Computed values

- crystalline RuTi/a-Al2O3 interface, interfacial oxygen 7 nm⁻²: r2SCAN (remark: a learned potential made the glass; this method failed its lab check) effective work function (EWF) 4.393 eV
- largely disordered PdZr/a-HfSiO4 interface, interfacial oxygen 7 nm⁻²: r2SCAN (remark: a learned potential made the glass; this method failed its lab check) effective work function (EWF) 4.042 eV
- NbTi/a-Al2O3 interface: r2SCAN (remark: a learned potential made the glass; this method failed a lab check: effective work function on HfO₂) effective work function (EWF) 3.857 eV
- crystalline TaTiN2 on amorphous Al2O3: r2SCAN (remark: a learned potential made the glass; this method failed its lab check) effective work function (EWF) 5.395 eV
- Co3Rh on amorphous HfO2: r2SCAN (remark: a learned potential made the glass; this method failed a lab check: effective work function on HfO₂) effective work function (EWF) 4.333 eV
- crystalline AlTc/a-Al2O3 interface, interfacial oxygen 4.5 nm⁻²: r2SCAN (remark: a learned potential made the glass; this method failed its lab check) effective work function (EWF) 4.818 eV
- largely disordered CuTi/a-HfO2 interface, interfacial oxygen 4.5 nm⁻²: r2SCAN (remark: a learned potential made the glass; this method failed its lab check) effective work function (EWF) 3.874 eV
- largely disordered SrTa/a-HfO2 interface, interfacial oxygen 2 nm⁻²: r2SCAN (remark: a learned potential made the glass; this method failed its lab check) effective work function (EWF) 3.286 eV
- largely disordered RhZr/a-ZrO2 interface, interfacial oxygen 4.5 nm⁻²: r2SCAN (remark: a learned potential made the glass; this method failed its lab check) effective work function (EWF) 3.676 eV
- MoPt/a-ZrO2 interface: r2SCAN (remark: a learned potential made the glass; this method failed a lab check: effective work function on HfO₂) effective work function (EWF) 4.484 eV
- crystalline V3TaN4/a-HfO2 interface, interfacial oxygen 4.5 nm⁻²: r2SCAN (remark: a learned potential made the glass; this method failed its lab check) effective work function (EWF) 5.211 eV
- Ta3Lu on amorphous HfO2: r2SCAN (remark: a learned potential made the glass; this method failed a lab check: effective work function on HfO₂) effective work function (EWF) 3.429 eV
- Ni3Mn/a-HfO2 interface: r2SCAN (remark: a learned potential made the glass; this method failed a lab check: effective work function on HfO₂) effective work function (EWF) 4.289 eV
- crystalline Ti3AlN4/a-Al2O3 interface, interfacial oxygen 4.5 nm⁻²: r2SCAN (remark: a learned potential made the glass; this method failed its lab check) effective work function (EWF) 5.180 eV
- Pt3Sc/a-HfO2 interface: r2SCAN (remark: a learned potential made the glass; this method failed a lab check: effective work function on HfO₂) effective work function (EWF) 4.511 eV
- Y3Be/a-HfO2 interface: r2SCAN (remark: a learned potential made the glass; this method failed a lab check: effective work function on HfO₂) effective work function (EWF) 3.274 eV